Simulation summary

As1 Cl5 (space group #12) by r2SCANh → theoretical bandgap 2.20 eV
Al4 Cu1 Ru1 (space group #123), (001) in-plane biaxial strain of +1.5% by GGA-PBEsol (remark: doubtful) → strain energy E_s 3.464 meV per atom